Simulation summary

crystal  space group  system  method  remark  log₁₀(N_vac/N_host) for a trapped He fraction of 0.5 at T = 100 °C  log₁₀(N_vac/N_host) for a trapped He fraction of 0.5 at T = 400 °C  log₁₀(N_vac/N_host) for a trapped He fraction of 0.5 at T = 800 °C
trinickel silicide  No. 221  one He atom captured by the Ni monovacancy  RPBE on rescaled r²SCAN geometries  not checked against measurements  -38.9  -21.5  -13.4